Simulation summary

V_As with 2 F added near the interface of Al2O3 on As-terminated GaAs(001), at a depth of 0.7 Å in GaAs, measured from interface 1 between its upper As-terminated (001) face and Al2O3 by DFT-r2SCAN (remark: one site in one model; a metastable level in HSE06; the same calculation in HSE06 missed its lab check) → thermodynamic charge transition level ε(0/-1) referenced to the GaAs valence band maximum 0.47 eV
interstitial hydrogen near the interface of a HfO2 layer on Ga-terminated GaAs(001), 0.1 Å into the amorphous HfO2 from interface 2, the lower cation-terminated (001) face of GaAs against HfO2, bonded to 1 O at charge +1, bonded to 1 Ga + 1 Hf at charge -1 by TASK (remark: one site in one model; a metastable level in HSE06; the H stays a proton, with its electrons on the stack's own atoms; the same calculation in HSE06 missed its lab check) → thermodynamic charge transition level ε(+1/0) referenced to the GaAs valence band maximum 1.45 eV, thermodynamic charge transition level ε(0/-1) referenced to the GaAs valence band maximum 0.34 eV